DFT results

Hf-doped rutile TiO2 (2 Hf replacing Ti in 8 formula units), one quasi-random supercell, fully relaxed lattice, P1 symmetry, parent rutile axes a ≤ b by DFT (PBEsol) (remark: the same calculation in r2SCAN+rVV10 missed its lab check; the cell is polar, so this may be a frozen ferroelectric's response; undoped rutile TiO2 comes out much too soft) → soft-mode frequency ωs in the a direction 162 cm⁻¹, soft phonon frequency for polarization along b 162 cm⁻¹, polar soft-mode frequency ωSM along c 162 cm⁻¹, soft-mode fraction of the ionic dielectric constant along a 0.11, relative contribution of the soft mode to the lattice dielectric constant along b 0.47, soft-mode fraction of the ionic dielectric constant along c 0.14
Cu in Fm-3m, Nb migration by the vacancy mechanism, path: the lowest for long-range travel, on Cu's site, paired with a vacancy of Cu by DFT (PBEsol) → Em 0.72 eV
BHI + H⁺ dissociation channel of isolated BH2I⁺ by ωB97M-V//ωB97X-D3(BJ) (remark: not checked against measurements) → 0 K dissociation energy 8.16 eV
single carbon atom substituted into the niobium lattice 2.2 Å beneath the (110) face, off-site relaxation of C by rev-vdW-DF2 (remark: metastable, as a structure with a displaced host atom lies over 1 eV lower) → h_C above the clean-surface top atomic plane -1.25 angstrom, Δr(C) relative to the lattice site 1.53 angstrom, shortest d(C–Nb) 2.10 angstrom, Bader charge on C -1.52 e, maximum host-atom displacement Δr_max 0.48 angstrom